Simulation summary

Within r2SCAN, a neutral W vacancy (8-fold site) in Ta5W4Pd (P4/mmm) (40-atom cell) is found to have a mean density of states in a window of roughly ±0.4 eV centred on EF of 0.801 states/eV per atom. Neutral N at an interstitial site (Nᵢ) in Sr₃Ta₄O₁₂ (Im3̄, no. 204) (38-atom supercell) was studied in PBEsol, where its mean density of states in a window of roughly ±0.4 eV centred on EF equals 0.091 states/eV per atom. Within r2SCAN, Ba₃LaAu₄ (P4/mmm, no. 123) is found to have a mean density of states in a window of roughly ±0.4 eV centred on EF of 0.733 states/eV per atom. Tl substituting for In in La3In4Ge (I4/mcm) (1 in 16) was studied in PBEsol (remark: doubtful: the cells may differ in a second way, such as a distortion that only some of them made, so their differences needn't come from the stated change), where its mean density of states in a window of roughly ±0.4 eV centred on EF equals 0.633 states/eV per atom. Within PBEsol, an Y substitutional on La (Y_La) in LaNiCu₂ (P6₃/mmc, no. 194) (with 25% yttrium) is found to have a mean density of states in a window of roughly ±0.4 eV centred on EF of 0.695 states/eV per atom. Within r²SCAN+D3(BJ), MgCu₆O₈ (Fm3̄m, no. 225) is found to have a mean density of states in a window of roughly ±0.4 eV centred on EF of 0.434 states/eV per atom. Within r²SCAN+SOC, a Ba substitutional on Sr (Ba_Sr) in Sr₂Mg₄SnGe₃ (C222, no. 21) (1 out of 6) (remark: doubtful) is found to have a mean density of states in a window of roughly ±0.4 eV centred on EF of 0.184 states/eV per atom. Within PBEsol, a neutral Sr vacancy in Sr2ScRuO6 (R-3) (30-atom cell) (remark: not the ground state; doubtful: the moment doesn't fit the electron count, so bands are partly filled on this k-mesh) is found to have a mean density of states in a window of roughly ±0.4 eV centred on EF of 0.356 states/eV per atom, a spin polarization around the Fermi energy of 16.57 %, a net spin magnetisation per cell of 3.209 μB and a largest atomic spin magnetic moment of 1.333 μB. A Cl substitutional on S (Cl_S) (next to 2 Mo and 1 Nb) in NbMo₃S₃Se₅ (Cm, no. 8) (1 out of 6) was studied in rVV10 (remark: doubtful: it relaxed to a cell whose proportions differ from the given one's by over 8%), where its mean density of states in a window of roughly ±0.4 eV centred on EF equals 0.243 states/eV per atom. Mo2Ru3Ni (P-6m2) was studied in HSE06, where its mean density of states in a window of roughly ±0.4 eV centred on EF equals 0.635 states/eV per atom, its spin polarization around the Fermi energy equals -1.68 % and its largest atomic spin magnetic moment equals 0.966 μB. Within r2SCAN, a neutral W-site vacancy (V_W) in WNi₂ (Immm, no. 71) (27-atom supercell) is found to have a mean density of states in a window of roughly ±0.4 eV centred on EF of 0.659 states/eV per atom. A neutral Pt-on-Sc antisite defect (Pt_Sc) (next to 8 Pt and 6 Sc) in Sc₅Pt₄Ga (P4/mmm, no. 123) (40-atom supercell) was studied in r2SCAN, where its mean density of states in a window of roughly ±0.4 eV centred on EF equals 0.507 states/eV per atom. MgYCu₄ (F4̄3m, no. 216) was studied in LDA, where its mean density of states in a window of roughly ±0.4 eV centred on EF equals 0.457 states/eV per atom. Within rVV10, I substituting for Cl in Zr2Br3Cl3 (P-62m) (1 in 9) is found to have a mean density of states in a window of roughly ±0.4 eV centred on EF of 0.663 states/eV per atom. Within r2SCAN, an Au substitutional on Mg (Au_Mg) (site 2 of 2) in Mg₄NiZn (Fmmm, no. 69) (1 out of 16) is found to have a mean density of states in a window of roughly ±0.4 eV centred on EF of 0.393 states/eV per atom. Ti₃ZnC₂ (P6₃/mmc, no. 194) was studied in r2SCAN, where its mean density of states in a window of roughly ±0.4 eV centred on EF equals 0.434 states/eV per atom. Within r2SCAN, a neutral Ag-site vacancy (V_Ag) (site 1 of 4) in MgAg₈Sn₂ (P1̄, no. 2) (33-atom supercell) is found to have a mean density of states in a window of roughly ±0.4 eV centred on EF of 0.276 states/eV per atom. A substitutional P dopant (P_Se) in Se (Pm3̄m, no. 221) (1 out of 32) was studied in PBEsol+D3(BJ), where its mean density of states in a window of roughly ±0.4 eV centred on EF equals 0.542 states/eV per atom. A neutral Zr-on-Pd antisite (next to 8 Pd and 4 Sc) in ScZrPd6 (P4/mmm) (32-atom cell) was studied in r2SCAN (remark: doubtful), where its mean density of states in a window of roughly ±0.4 eV centred on EF equals 0.348 states/eV per atom. Within rev-vdW-DF2, In substituting for Zn in Mg3Pt4Zn (C2/m) (1 in 4) (remark: doubtful) is found to have a mean density of states in a window of roughly ±0.4 eV centred on EF of 0.249 states/eV per atom. A Zr substitutional on Hf (Zr_Hf) (site 2 of 4) in Hf₄S₃Se₄Te (P3m1, no. 156) (with 6.25% zirconium) was studied in HSE06+D3(BJ) (remark: doubtful: the k-mesh, or the interpolation on it, may be too coarse), where its mean density of states in a window of roughly ±0.4 eV centred on EF equals 0.117 states/eV per atom. Within LDA, a Ru substitutional on In (Ru_In) in InBi (P4/nmm, no. 129) (1 out of 16) is found to have a mean density of states in a window of roughly ±0.4 eV centred on EF of 0.450 states/eV per atom. Pb substituting for Sn (site 1 of 2) in Cd3Sn4HgTe8 (C2/m) (1 in 8) was studied in r2SCAN, where its mean density of states in a window of roughly ±0.4 eV centred on EF equals 0.285 states/eV per atom. Within HSE06, a neutral N vacancy (next to 2 Mo and 4 Ti) in Ti2Mo2N3 (I4/mmm) (35-atom cell) is found to have a mean density of states in a window of roughly ±0.4 eV centred on EF of 0.312 states/eV per atom.